Calculated properties

formula  symmetry  system  method  work function [eV]
Ca3SbO  Pm-3m  (210) facet  DFT (r2SCAN)  2.99
Al2RuLi  Fm-3m  (111) facet  DFT (r2SCAN)  3.46
HgPdMn  I4mm  (110) facet  DFT (r2SCAN)  4.42
CaHf2N3  Fddd  (010) surface  DFT (r2SCAN)  1.69
Cu4Ba3Si2  Cmmm  (010) facet  DFT (r2SCAN)  2.72
Ti2W  P-3m1  (01-12) surface  DFT (r2SCAN)  3.88
Mn4Sr3NaO12  P-3m1  (10-12) facet  DFT (r2SCAN)  5.83
Ta2NiOs3Rh2  P-4m2  (111) surface, no spin  DFT (r2SCAN)  4.58
Ti4Ge3Si  P2_1/m  (100) facet  DFT (r2SCAN)  4.03
Al2HfLi  Fm-3m  (331) facet  DFT (PBEsol)  4.07
In2PdBa  Cmcm  (112) facet  DFT (r2SCAN)  3.26
Nb3TiS6  Pmma  (201) facet  r²SCAN+rVV10  4.69
PtNiP6  C2/m  (100) facet  DFT (r2SCAN)  5.31
NiZrSi2  P4/nmm  (101) facet  DFT (r2SCAN)  4.83
Mo2NbC2O2  P-3m1  (0001) facet  DFT (r2SCAN)  6.98
Sn2Pt6Cs3Ge4  Fmmm  (001) facet  DFT (r2SCAN)  1.16
Ni2ZnGe3  C2221  (110) surface, no spin  DFT (r2SCAN)  4.71
Rh3Nb  P6_3/mmc  (10-10) facet  DFT (r2SCAN)  4.79
ZrWMo  Imma  (301) surface  DFT (r2SCAN)  3.76
Ta3ScN4  P-3m1  (01-13) facet  DFT (r2SCAN)  3.48
SrRuIn4  Pmma  (012) surface  DFT (r2SCAN)  3.63
AgCu3Lu4  Im-3m  (211) facet  DFT (r2SCAN)  3.23
Ga3Fe7  C2/m  (100) facet  DFT (r2SCAN)  4.10
La3BC2N  Cmcm  (100) facet  DFT (r2SCAN)  2.04
ThAl2  P6/mmm  (10-11) surface  DFT (r2SCAN)  3.99
Th2Al8La5SrO24  P-4m2  (100) facet  DFT (r2SCAN)  2.67
NiY2N  Cmcm  (101) facet, treated as non-magnetic  DFT (r2SCAN)  2.90
ZnRh2Ge  Fm-3m  (210) facet  DFT (r2SCAN)  4.55
Ta9N4  R-3m  (0001) facet  DFT (r2SCAN)  4.77
Ni4ZrGe2  P4_2/mnm  (101) facet, treated as non-magnetic  DFT-LDA  4.21
Pd5B2  P-3m1  (01-11) facet  DFT (r2SCAN)  4.93
MoLa6Sb2  P-62m  (10-10) facet  DFT (r2SCAN)  2.85